Calculated properties

Q: What does one-shot HSE06 on r²SCAN+rVV10 orbitals and geometries give for a substrate-free Hf0.5Zr0.5O2 film 5 cation layers thick, cut parallel to the (111) plane of the non-polar Pbcn crystal (1 HF adsorbed on each side of the slab per 48 Å² cell, Hf and Zr on alternating planes, indexed to a 4.9 × 5.7 × 5.2 Å bulk cell) (remark: this method missed its lab check; it may have no barrier to the lower form; sensitive to the arrangement of H; only metastable; the k-mesh can miss a band edge)?
A: The IE from the bulk valence band edge (higher-E_vac face) is 8.80 eV and the IP (bulk VBM, lower-vacuum-level side) is 8.71 eV.

Task: estimate the r²SCAN+rVV10 result for a vacuum-separated ZrO2 (201) slab containing 12 cation planes and constructed from the antipolar orthorhombic structure (space group Pbca) (indices based on a 10.1 × 5.3 × 5.1 Å unit cell, bare surfaces) (remark: the same calculation in HSE06 missed its lab check; the k-mesh can miss a band edge).
Answer: ionization energy from the bulk VBM averaged over both surfaces 6.31 eV